Within r2SCAN shifted to the HSE06 gap, trigonal BaBe₂As₂O₈ (P-3m1, No. 164) is found to have an onset of direct absorption at 1 per μm of 6.70 eV, a computed onset above band gap of 0.74 eV, an onset of direct absorption at 10 per μm of 7.30 eV, a direct absorption at 589 nm of 0.00 per μm and an efficiency of an ideal solar cell 0.5 μm thick by direct absorption of 0.0 %.